Formula	Space group	System	Method	Remark	Result
sinoite (disilicon dinitride oxide)	-	substitutional P impurity at the Si site (P_Si), charge -1, atom: O with 1 P at 1.61 Å and 1 Si at 1.65 Å, 1.6 Å from the defect	PBEsol ΔSCF on r²SCAN geometries	such values missed their lab check	core-level O 1s binding-energy shift (relative to the perfect crystal) -0.55 eV
gas-phase reaction SO2Cl2 → SO2Cl + Cl	-	-	ωB97M-V//PBE0-D3(BJ)	not checked against measurements	bond dissociation enthalpy at 298 K 253.0 kJ/mol; Gibbs energy of reaction at 298 K and 1 bar 208 kJ/mol; Gibbs energy of reaction at 500 K and 1 bar 177 kJ/mol; Gibbs energy of reaction at 700 K and 1 bar 147 kJ/mol
InGaZnO4 with an amorphous structure	-	Zn atom (bonded to 4 O; to 5 O without the defect; 2.24 Å from the defect) at an O vacancy (charge 0; the missing O was bonded to 1 In and 3 Zn; nearest metals In at 1.5 Å, Zn at 2.0 Å, Zn at 2.1 Å, Zn at 2.2 Å and Ga at 3.9 Å)	LAK on r²SCAN geometries	such values missed their lab check; a learned potential made the glass	quadrupole coupling C_Q of ⁶⁷Zn -15.9 MHz
iridium	Fm-3m	interstitial B at the 1/2⟨110⟩ edge dislocation, slip vector 1/2⟨110⟩ on (111), line sense along ⟨112⟩, one defect per 9.4 Å of dislocation length	PBEsol	-	distance from B to its nearest atom (at the core) 2.07 Å; Löwdin charge of B (at the core) -0.83 e; distance of its best site from the core's centre 3.8 Å; excess Voronoi volume of its best site in the clean core 6.4 %
Cp adsorbed on Al-terminated Al3Ta(110)	-	-	r²SCAN+rVV10//rev-vdW-DF2	the same calculation in rev-vdW-DF2 missed its lab check	formation energy (against CH4(g) and H2(g)) 5.67 eV
the reaction CCHCCO* → CCHC* + CO* on Ru(10-15)	-	-	r²SCAN+rVV10//rev-vdW-DF2	not checked against measurements	reaction energy (each species adsorbed separately) -0.84 eV
vacancy-compensated Ca-doped wurtzite Al0.67Sc0.33N (Ca on 6.25% of cation sites, vacancies on 2.08% of N sites)	-	fully relaxed, single Al29Sc16Ca3N47 SQS	r²SCAN+rVV10	-	volume per cation site 23.66 Å³; c/a ratio 1.498; mean internal parameter u 0.4070
acid–base equilibrium [Cr(NH3)(H2O)5]³⁺ ⇌ H⁺ + [Cr(NH3)(OH)(H2O)4]²⁺ in aqueous medium	-	-	ωB97M-V/SMD//B3LYP-D4 with 12 explicit outer waters	this method missed its lab check; the method's mean absolute error on like measurements is 1.6 log units	pKa at 25 °C 2.3; standard Gibbs energy of reaction at 25 °C 13.2 kJ/mol